Computed values

DFT (r2SCAN) predicts that ScTiSbO6 (#163) (at a temperature of 300 K) has an a-axis lattice thermal conductivity of a single 100 nm grain of 5.0 W/(m·K), a b-axis κ_ph within one 100 nm crystallite of 5.0 W/(m·K) and a c-axis lattice thermal conductivity of a single 100 nm grain of 4.3 W/(m·K).
DFT (r2SCAN) predicts that α-Bi2Ti4O11 (at a temperature of 300 K) has an a-axis lattice thermal conductivity of a single 100 nm grain of 2.1 W/(m·K), a b-axis κ_ph within one 100 nm crystallite of 2.8 W/(m·K) and a c-axis lattice thermal conductivity of a single 100 nm grain of 1.8 W/(m·K).
r²SCAN+U predicts that AgFe(CO3)2 (R-3) (at 600 K) has an a-axis lattice thermal conductivity of a single 100 nm grain of 2.0 W/(m·K), a b-axis κ_ph within one 100 nm crystallite of 2.0 W/(m·K) and a c-axis lattice thermal conductivity of a single 100 nm grain of 0.81 W/(m·K).
DFT (r2SCAN) predicts that CaCuO2 (#65) (at a temperature of 300 K) has an a-axis lattice thermal conductivity of a single 100 nm grain of 5.2 W/(m·K), a b-axis κ_ph within one 100 nm crystallite of 5.6 W/(m·K) and a c-axis lattice thermal conductivity of a single 100 nm grain of 5.9 W/(m·K).
r²SCAN+rVV10 gives Nb2PdSe2S4 (#12) (at a temperature of 300 K) an a-axis lattice thermal conductivity of a single 100 nm grain of 1.1 W/(m·K), a b-axis κ_ph within one 100 nm crystallite of 16 W/(m·K) and a c-axis lattice thermal conductivity of a single 100 nm grain of 5.3 W/(m·K).
r²SCAN+U predicts that CaMnP2O7 (#2) (at a temperature of 300 K) has an a-axis lattice thermal conductivity of a single 100 nm grain of 1.7 W/(m·K), a b-axis κ_ph within one 100 nm crystallite of 2.2 W/(m·K) and a c-axis lattice thermal conductivity of a single 100 nm grain of 2.0 W/(m·K).
DFT (r2SCAN) predicts that Y3O3Se (#148) (at a temperature of 600 K) has an a-axis lattice thermal conductivity of a single 100 nm grain of 3.7 W/(m·K), a b-axis κ_ph within one 100 nm crystallite of 3.7 W/(m·K) and a c-axis lattice thermal conductivity of a single 100 nm grain of 2.8 W/(m·K).
DFT (r2SCAN) gives Hf2NiRuSb2 (#122) (at a temperature of 300 K) an a-axis lattice thermal conductivity of a single 100 nm grain of 6.7 W/(m·K), a b-axis κ_ph within one 100 nm crystallite of 6.7 W/(m·K) and a c-axis lattice thermal conductivity of a single 100 nm grain of 5.9 W/(m·K).